Simulation summary

formula & space group & system & functional & remark & result \\
\hline
monoclinic HfO2 & P21/c & (001) surface, 10.3 Å film & TPSS & doubtful: it includes the strain energy of another functional's geometry & γ_surf 1.57 J/m² \\
PdTa2S4Te2 & Cm & - & PBEsol & doubtful: it includes the strain energy of another functional's geometry & enthalpy of formation -0.72 eV/atom \\
Mn2SSe & R-3m & - & r2SCAN & - & calculated max. energy gap near EF 1.177 eV; calculated energy gap between occupied and unoccupied states 1.177 eV \\
MgCdZnO3 & Cm & neutral Zn interstitial, 36-atom cell, from the pure elements & r2SCAN & - & formation energy E_f 2.88 eV \\
trigonal In4TeSe2S & P3m1, trigonal & neutral Se monovacancy (VSe) (site 1 of 2), pure-element reservoirs, 32-atom supercell & PBE+D3(BJ) & - & formation energy E_f 2.45 eV \\
IrWO5 & Amm2 & (010) surface, 7.8 Å film & PET-OMat-S (machine-learned potential) & - & γ_surf 0.60 J/m² \\
trigonal InAl2P2As & P3m1, trigonal & - & GFN1-xTB (tight binding) & - & compression modulus 67 GPa \\
1T-PtSe2 & P-3m1, trigonal & isolated sheet, 1 ML & PBE+D3(BJ) & - & E_vac − E_CBM 4.30 eV \\
monoclinic Hf3Nb3C5 & Cm, monoclinic & substitutional B impurity at the C site (BC) (site 1 of 3), 20% B-doped & LDA & - & mean density of states in a window of roughly ±0.4 eV centred on EF 0.346 states/eV per atom \\
orthorhombic Rb2K2OBr2 & Imm2, orthorhombic & substitutional Ba impurity at the K site (BaK) (6-fold site), 25% Ba-doped & PBE & doubtful & lattice parameter c 17.68 Å; avg. dopant–NN distance 2.296 Å; volume change per atom 4.072 % \\
monoclinic Mo3SeS5 & Cm, monoclinic & isolated sheet, 1 ML & HSE06@PBE & doubtful & IP 5.76 eV \\
NiAs-type SnCu & - & - & PBEsol & - & enthalpy of formation -0.07 eV/atom \\
orthorhombic Cd2ZnS2Se & Imm2, orthorhombic & (100)-oriented surface, t_film = 4.1 Å & PBEsol & - & γ_surf 0.34 J/m² \\
tetragonal BaFe2As2 & I4/mmm, tetragonal & (100)-oriented surface, t_film = 5.9 Å & PBEsol & doubtful & average nearest-neighbor distance ⟨dNN⟩ 2.416 Å; slab thickness d between the centres of the outermost atoms 4.361 Å; minimum distance between any two atoms 2.174 Å \\
B2 CoFe & Pm-3m & - & PBE & - & enthalpy of formation -0.07 eV/atom \\
HfZrSeS3O2 & - & substitutional As impurity at the O site (AsO) (next to 1 S) in a sheet, -2% in-plane biaxial strain, 25% As doping & PBE & doubtful: the moment doesn't fit the electron count, so bands are partly filled on this k-mesh & calculated max. energy gap near EF 0.726 eV; calculated energy gap between occupied and unoccupied states 0.000 eV \\
SiGe5C6 & P31m & (10-10) surface, 4.8 Å film & HSE06 & - & calculated direct gap Eg,dir 0.889 eV \\
trigonal Co3ZnSi5 & P3m1, trigonal & - & SevenNet-0 (machine-learned potential) & - & elastic stiffness coefficient c44 5.63 GPa \\
BN & - & isolated sheet & HSE06 & - & E_vac − E_CBM 1.00 eV \\
monoclinic HfSSe & C2/m, monoclinic & isolated sheet, 1 ML & LDA & - & IP 5.91 eV \\
Be6P2BiAs & Fmm2 & - & PBE & - & D_calc 4.389 g/cm³; average nearest-neighbor distance ⟨dNN⟩ 2.264 Å; cell parameter a 7.321 Å; b lattice parameter 7.545 Å; lattice parameter c 10.96 Å; As–neighbour distance averaged over the 6 closest atoms 2.274 Å \\
β-Si3N4 & - & neutral Si monovacancy (VSi), 28-atom simulation cell & r2SCAN & doubtful & largest on-site spin moment 0.694 μ_B \\
orthorhombic SnGe7 & Amm2, orthorhombic & neutral Sn monovacancy (VSn), 32-atom simulation cell & PBE & - & mean density of states in a window of roughly ±0.4 eV centred on EF 0.214 states/eV per atom \\
trigonal In2GaAs3 & P3m1, trigonal & (11-20)-oriented surface, t_film = 6.4 Å & PBE & - & γ_surf 0.48 J/m² \\